- bare C54-phase TiSi$_2$(001), reaction [C5H7O2]* + Hf(NMe2)4 → NMe2* + [C5H7O2]Hf(NMe2)3* (Hf(NMe2)4 = tetrakis(dimethylamido)hafnium) at a full inhibitor layer of acetylacetone (enol) (bound by Hacac → C5H7O2* + H*; 2.6 per nm²), 1.57 nm² surface unit cell: r2SCAN+rVV10 (remark: not checked against measurements; other bonds change too; the slab has a lower form) ΔE$_{rxn}$ (separated reactants → adsorbed products) 0.43 eV
- fluorinated alpha-Al$_2$O$_3$(0001), 15.3 F/nm², ligand transfer F* + BBr3 → Br* + BFBr2, which hands Br to a top Al atom (originally bonded to 3 O and 3 F), surface unit cell of 1.37 nm²: r2SCAN+rVV10 (remark: not checked against measurements; a surface atom is also pulled from its site) ΔE from separated reactants to adsorbed products, prior to desorption 1.71 eV
- a-HfO$_2$ (6.7 OH/nm²), reaction [C6H5N]H* + Hf(OtBu)4 → [C6H5N]Hf(OtBu)3* + tBuOH (Hf(OtBu)4 = tetrakis(tert-butoxo)hafnium) at a full inhibitor layer of aniline (bound by aniline + OH* → C6H6N* + H2O; 4.2 per nm²), 1.19 nm² surface unit cell: rev-vdW-DF2//r2SCAN+rVV10 (remark: not checked against measurements; one patch of a glass that a learned potential made) overall energy change of reaction from isolated reactants to isolated products 2.54 eV
- reaction Mo(CH2CHCH2)Cp(CO)2* + O* → Mo(CH2CHCH2)Cp(CO)* + CO2* on Mo(321): optB88-vdW//rev-vdW-DF2 (remark: this method puts whole depositions too far uphill) reaction energy for separately adsorbed reactants and products 0.45 eV
- elementary step CH$_3$CHC(O)CHCCHCHC* + * → CH$_3$CHC(O)CHC* + CHCHC* on Ru(0001): RPBE//rev-vdW-DF2 (remark: not checked against measurements) reaction energy for separately adsorbed reactants and products 0.17 eV
- reaction NiCl$_2$* + Si* → NiCl* + SiCl* on Si-terminated NiSi$_2$(111): optB88-vdW//rev-vdW-DF2 (remark: this method puts whole depositions too far uphill) reaction energy for separately adsorbed reactants and products -0.22 eV
- elementary step W(CH$_3$)$_4$* + * → W(CH$_3$)$_3$* + CH$_3$* on W(110): RPBE//rev-vdW-DF2 (remark: this method puts whole depositions too far uphill) reaction energy for separately adsorbed reactants and products -0.88 eV
- reaction Mo(CH3C(CH2)(CH3)N)* → Mo* + CH3C(CH2)(CH3)N* on Mo/N-terminated β-Mo2N(001): optB88-vdW//rev-vdW-DF2 (remark: this method puts whole depositions too far uphill) reaction energy for separately adsorbed reactants and products 0.26 eV